According to r²SCAN, Na4LiF5 (space group R-3m) has a total magnetic moment per atom of 0.00 μB/atom.

At the r²SCAN level, LuRe2B2C (space group I4/mmm) shows a total magnetic moment per atom of 0.00 μB/atom.

According to r2SCAN+rVV10, InO₂Rb (space group R3̄m) has a ΔHf of -1.81 eV per atom.

According to r²SCAN, OTi₂Zr (space group Cmmm) has a bulk modulus K of 152 GPa.